Calculated properties

Ac4 Au1 S7 (#12) was studied in r²SCAN+rVV10, where its N_5d(E_F) of Au in states/(eV·Au atom) equals 0.10, its N_6d(E_F) of Ac in states/(eV·Ac atom) equals 0.003, its N_5f(E_F) of Ac in states/(eV·Ac atom) equals 0.003 and its N_3p(E_F) of S in states/(eV·S atom) equals 0.035. Within r2SCAN, SrMg3Ag2 (P6/mmm) is found to have a N_4d(E_F) of Sr in states/(eV·Sr atom) of 0.72 and a N_4d(E_F) of Ag in states/(eV·Ag atom) of 0.026. Within r2SCAN, Mg2NiCu4Zn (P4/mmm) is found to have a N_3d(E_F) of Ni in states/(eV·Ni atom) of 0.71, a N_3d(E_F) of Cu in states/(eV·Cu atom) of 0.086 and a N_3d(E_F) of Zn in states/(eV·Zn atom) of 0.005. Ga2 Mg1 Ru1 Sc4 (#166) was studied in r2SCAN, where its N_3d(E_F) of Sc in states/(eV·Sc atom) equals 0.62, its N_4d(E_F) of Ru in states/(eV·Ru atom) equals 0.31, its N_4s(E_F) of Ga in states/(eV·Ga atom) equals 0.017 and its N_4p(E_F) of Ga in states/(eV·Ga atom) equals 0.17. Within r2SCAN, Al1 Au4 Ba1 In2 (#166) is found to have a N_5d(E_F) of Ba in states/(eV·Ba atom) of 0.51, a N_5d(E_F) of Au in states/(eV·Au atom) of 0.067, a N_5s(E_F) of In in states/(eV·In atom) of 0.097, a N_5p(E_F) of In in states/(eV·In atom) of 0.34 and a N_3p(E_F) of Al in states/(eV·Al atom) of 0.29. Within r2SCAN, Hf3GeCN (P-3m1) is found to have a N_5d(E_F) of Hf in states/(eV·Hf atom) of 0.40, a N_4s(E_F) of Ge in states/(eV·Ge atom) of 0.016, a N_4p(E_F) of Ge in states/(eV·Ge atom) of 0.20, a N_2p(E_F) of C in states/(eV·C atom) of 0.050 and a N_2p(E_F) of N in states/(eV·N atom) of 0.080. La4GeAs2Se (P2/m) was studied in r²SCAN+rVV10, where its N_4p(E_F) of Se in states/(eV·Se atom) equals 0.009. Cd6 O8 Rh1 (#225) was studied in r2SCAN, where its N_4d(E_F) of Cd in states/(eV·Cd atom) equals 0.014, its N_4d(E_F) of Rh in states/(eV·Rh atom) equals 1.73 and its N_2p(E_F) of O in states/(eV·O atom) equals 0.16. Al3 N3 Sc2 Ti4 (#15) was studied in r2SCAN, where its N_3d(E_F) of Sc in states/(eV·Sc atom) equals 0.56, its N_3d(E_F) of Ti in states/(eV·Ti atom) equals 0.70, its N_3p(E_F) of Al in states/(eV·Al atom) equals 0.14 and its N_2p(E_F) of N in states/(eV·N atom) equals 0.046. Within r²SCAN+rVV10, Ca1 La2 Sc1 Se4 (#10) is found to have a N_3d(E_F) of Ca in states/(eV·Ca atom) of 0.22, a N_5d(E_F) of La in states/(eV·La atom) of 0.94, a N_4f(E_F) of La in states/(eV·La atom) of 0.18, a N_3d(E_F) of Sc in states/(eV·Sc atom) of 1.05 and a N_4p(E_F) of Se in states/(eV·Se atom) of 0.067. Within r²SCAN+U, Ba2 Fe1 O6 Ti1 (#156) is found to have a N_5d(E_F) of Ba in states/(eV·Ba atom) of 0.020, a N_3d(E_F) of Fe in states/(eV·Fe atom) of 0.27, a N_3d(E_F) of Ti in states/(eV·Ti atom) of 0.051 and a N_2p(E_F) of O in states/(eV·O atom) of 0.21. Within r2SCAN, La5Zn4Ga (P4/mmm) is found to have a N_5d(E_F) of La in states/(eV·La atom) of 1.27, a N_4f(E_F) of La in states/(eV·La atom) of 0.14, a N_3d(E_F) of Zn in states/(eV·Zn atom) of 0.017, a N_4s(E_F) of Ga in states/(eV·Ga atom) of 0.045 and a N_4p(E_F) of Ga in states/(eV·Ga atom) of 0.58. Within r2SCAN, L12 CoPd3 is found to have a N_3d(E_F) of Co in states/(eV·Co atom) of 0.64 and a N_4d(E_F) of Pd in states/(eV·Pd atom) of 0.76. Within r2SCAN, Ba1 Ni1 Si3 (#107) is found to have a N_5d(E_F) of Ba in states/(eV·Ba atom) of 0.19, a N_3d(E_F) of Ni in states/(eV·Ni atom) of 0.41 and a N_3p(E_F) of Si in states/(eV·Si atom) of 0.30. Within r²SCAN+rVV10, Ni1 S6 Ta2 (#12) is found to have a N_3d(E_F) of Ni in states/(eV·Ni atom) of 0.098, a N_5d(E_F) of Ta in states/(eV·Ta atom) of 0.30 and a N_3p(E_F) of S in states/(eV·S atom) of 0.059. Co3 O12 Pd4 Sr1 (#204) was studied in r²SCAN+U, where its N_4d(E_F) of Sr in states/(eV·Sr atom) equals 0.021, its N_3d(E_F) of Co in states/(eV·Co atom) equals 0.27, its N_4d(E_F) of Pd in states/(eV·Pd atom) equals 0.69 and its N_2p(E_F) of O in states/(eV·O atom) equals 0.23. Within r2SCAN, V4SiC2S (P-6m2) is found to have a N_3d(E_F) of V in states/(eV·V atom) of 0.95, a N_3p(E_F) of Si in states/(eV·Si atom) of 0.23, a N_2p(E_F) of C in states/(eV·C atom) of 0.068 and a N_3p(E_F) of S in states/(eV·S atom) of 0.12. La2 Pt1 Te1 (#194) was studied in r²SCAN+rVV10, where its N_5d(E_F) of La in states/(eV·La atom) equals 0.43, its N_4f(E_F) of La in states/(eV·La atom) equals 0.046, its N_5d(E_F) of Pt in states/(eV·Pt atom) equals 0.033, its N_5s(E_F) of Te in states/(eV·Te atom) equals 0.009 and its N_5p(E_F) of Te in states/(eV·Te atom) equals 0.048. Au1 Bi2 Pr1 (#129) was studied in r²SCAN+rVV10, where its N_5d(E_F) of Pr in states/(eV·Pr atom) equals 0.31, its N_5d(E_F) of Au in states/(eV·Au atom) equals 0.053, its N_6s(E_F) of Bi in states/(eV·Bi atom) equals 0.028 and its N_6p(E_F) of Bi in states/(eV·Bi atom) equals 0.40. Cd1 Ho1 Ni4 (#216) was studied in r2SCAN, where its N_5d(E_F) of Ho in states/(eV·Ho atom) equals 0.17, its N_3d(E_F) of Ni in states/(eV·Ni atom) equals 0.63 and its N_4d(E_F) of Cd in states/(eV·Cd atom) equals 0.004. Ca3 La1 O12 V4 (#6) was studied in r²SCAN+U, where its N_3d(E_F) of Ca in states/(eV·Ca atom) equals 0.006, its N_5d(E_F) of La in states/(eV·La atom) equals 0.011, its N_4f(E_F) of La in states/(eV·La atom) equals 0.006, its N_3d(E_F) of V in states/(eV·V atom) equals 0.31 and its N_2p(E_F) of O in states/(eV·O atom) equals 0.028. AgO (P42/mmc) was studied in r2SCAN, where its N_4d(E_F) of Ag in states/(eV·Ag atom) equals 0.35 and its N_2p(E_F) of O in states/(eV·O atom) equals 0.44. B2 Mn1 Ti2 (#127) was studied in r2SCAN, where its N_3d(E_F) of Ti in states/(eV·Ti atom) equals 0.25, its N_3d(E_F) of Mn in states/(eV·Mn atom) equals 0.55 and its N_2p(E_F) of B in states/(eV·B atom) equals 0.085. Ba2 Bi1 Ga3 In4 (#115) was studied in r2SCAN, where its N_6p(E_F) of Bi in states/(eV·Bi atom) equals 0.23. Within r2SCAN, Cu9 Se8 (#160) is found to have a N_3d(E_F) of Cu in states/(eV·Cu atom) of 0.52 and a N_4p(E_F) of Se in states/(eV·Se atom) of 0.92. Within r2SCAN, Al1 In1 Y1 (#187) is found to have a N_4d(E_F) of Y in states/(eV·Y atom) of 0.65, a N_5s(E_F) of In in states/(eV·In atom) of 0.021, a N_5p(E_F) of In in states/(eV·In atom) of 0.18 and a N_3p(E_F) of Al in states/(eV·Al atom) of 0.20. Y20Ge12C (P2/m) was studied in r2SCAN, where its N_4d(E_F) of Y in states/(eV·Y atom) equals 0.69, its N_4s(E_F) of Ge in states/(eV·Ge atom) equals 0.007, its N_4p(E_F) of Ge in states/(eV·Ge atom) equals 0.093 and its N_2p(E_F) of C in states/(eV·C atom) equals 0.15. Al4 Au3 In1 Sr2 (#115) was studied in r2SCAN, where its N_4d(E_F) of Sr in states/(eV·Sr atom) equals 0.53, its N_5d(E_F) of Au in states/(eV·Au atom) equals 0.089, its N_5s(E_F) of In in states/(eV·In atom) equals 0.043, its N_5p(E_F) of In in states/(eV·In atom) equals 0.27 and its N_3p(E_F) of Al in states/(eV·Al atom) equals 0.48. Mg1 Ru5 Si2 Y2 (#127) was studied in r2SCAN, where its N_4d(E_F) of Y in states/(eV·Y atom) equals 0.37, its N_4d(E_F) of Ru in states/(eV·Ru atom) equals 1.20 and its N_3p(E_F) of Si in states/(eV·Si atom) equals 0.21. Within r2SCAN, Al1 Nb6 W1 (#38) is found to have a N_4d(E_F) of Nb in states/(eV·Nb atom) of 0.71, a N_5d(E_F) of W in states/(eV·W atom) of 0.57 and a N_3p(E_F) of Al in states/(eV·Al atom) of 0.26. B6 Co2 La5 (#166) was studied in r2SCAN, where its N_5d(E_F) of La in states/(eV·La atom) equals 0.55, its N_4f(E_F) of La in states/(eV·La atom) equals 0.076, its N_3d(E_F) of Co in states/(eV·Co atom) equals 0.36 and its N_2p(E_F) of B in states/(eV·B atom) equals 0.092. Hf1 Li4 Mn3 S8 (#166) was studied in r2SCAN, where its N_3d(E_F) of Mn in states/(eV·Mn atom) equals 0.56, its N_5d(E_F) of Hf in states/(eV·Hf atom) equals 0.15 and its N_3p(E_F) of S in states/(eV·S atom) equals 0.38.